Computed values

1. Ca1 Mn1 O2 (R-3m): r2SCAN max. atomic moment 4.25 μB, saturation magnetisation μ_0M_s 0.00 T, magnetic energy difference ΔE = E_other − EFM (lowest-energy other order) -20 meV per magnetic atom
2. Zn3CoMn3O7 (P63): r2SCAN max. atomic moment 3.92 μB, saturation magnetisation μ_0M_s 0.00 T, magnetic energy difference ΔE = E_other − EFM (lowest-energy other order) -129 meV per magnetic atom
3. Co4 Ni16 Os1 Pt19 (I4/m): r2SCAN max. atomic moment 2.24 μB, saturation magnetisation μ_0M_s 0.70 T, abs(P(EF)) 57 %, magnetic energy difference ΔE = E_other − EFM (lowest-energy other order) 36 meV per magnetic atom
4. Al1 Bi4 Mn4 (I4/m): r2SCAN max. atomic moment 3.99 μB, saturation magnetisation μ_0M_s 0.83 T, abs(P(EF)) 32 %, magnetic energy difference ΔE = E_other − EFM (lowest-energy other order) 40 meV per magnetic atom